Task: estimate the GGA-PBEsol result for Al3In2As4Sb (R3m).
Answer: calculated largest gap near E_F 0.284 eV and calculated energy gap between occupied and unoccupied states 0.284 eV

Task: estimate the r²SCAN result for a neutral O vacancy defect (Vac_O) in hexagonal GdH3O3 (28-atom simulation cell).
Answer: total spin magnetic moment of the cell 28 μ_B and maximum local spin moment 6.765 μ_B

Q: What does WC give for InSr2SbN4 (C2/m)?
A: The calculated band gap E_g is 0.34 eV.

Task: estimate the GGA-PBE result for face-centered tetragonal In.
Answer: density of states N(E) averaged over approximately E_F ± 0.4 eV 0.463 states/eV per atom

Task: estimate the MACE-MPA-0 (machine-learned potential) result for K3NaBa2Sn2O8 (P1).
Answer: Voigt–Reuss–Hill shear modulus 27.27 GPa, modulus of elasticity (Hill average) 68.03 GPa, highest phonon frequency at q = 0 for the cell used in the calculation 482.9 1/cm and formation energy referenced to the C2/m phases of K2BaSnO4 and Na2BaSnO4 8.037 meV/atom

Task: estimate the LDA result for SnTiPbBaO6 (F-43m) (remark: doubtful: it includes the strain energy of another functional's geometry).
Answer: formation energy referenced to the Fm-3m phases of Ba2TiSnO6 and Pb2TiSnO6 -0.725 meV/atom

Task: estimate the GGA-PBEsol result for a thin (110)-oriented layer of ScS (thickness ≈ 11 Å, In substituted for the outermost Sc).
Answer: average nearest-neighbor distance 2.575 Å, thickness between the outermost atoms 10.90 Å and distance from a substituted site to the nearest host atom in the film 2.756 Å

Q: What does MS2 give for the (11-20) surface of Cd5S3Se2 (R3m) (6.4 Å film) (remark: doubtful: it includes the strain energy of another functional's geometry)?
A: The E_surf is 0.40 J/m^2.

Q: What does SevenNet-0 (machine-learned potential) give for SnSi3CGe3 (Cm)?
A: The Voigt–Reuss–Hill shear modulus is 25.53 GPa, the modulus of elasticity (Hill average) is 68.27 GPa, the Poisson's ratio (Voigt–Reuss–Hill average) is 0.337, the Vickers hardness predicted by an empirical model is 3.855 GPa, the speed of sound (longitudinal, polycrystalline) is 4.837 km s⁻¹ and the speed of sound (shear waves, polycrystal) is 2.398 km s⁻¹.

Q: What does PET-OMAD-S (machine-learned potential) give for PbSnSTe (R3m)?
A: The heat of formation is -0.40 eV per atom.

Q: What does HSE06@PBE give for the (010) surface plane of Ge2SiN4 (P21/m) (7.6 Å thick film)?
A: The calculated band gap E_g is 2.10 eV.

Q: What does PET-OMAD-S (machine-learned potential) give for the (010) surface plane of ordered W0.75Mo0.25 (P21/m) (6.7 Å thick film)?
A: The E_surf is 3.42 J/m^2.

Task: estimate the HSE06@PBE result for an isolated sheet of WSeTe (P-3m1) (2-layer).
Answer: ionization energy 4.25 eV

Q: What does GGA-PBEsol give for B substituting for C in ZrNbCN (R3m) (14.3% B)?
A: The lattice parameter along the a axis is 3.191 Å, the c-axis length is 15.72 Å, the doped-site bond distance d_avg, averaged over the 6 nearest neighbours is 2.269 Å and the change in average atomic volume is 0.676 %.

Q: What does GGA-PBEsol give for the (11-20) surface plane of AlSrGeH (P3m1) (8.5 Å thick film)?
A: The calculated band gap E_g is 0.53 eV.

Task: estimate the r²SCAN result for the (110) surface of Ru2FePb (Fm-3m) (11.0 Å film).
Answer: density of states N(E) averaged over approximately E_F ± 0.2 eV 0.675 states/eV per atom, spin polarisation of the electronic states near the Fermi level -7.15 % and maximum local spin moment 3.402 μ_B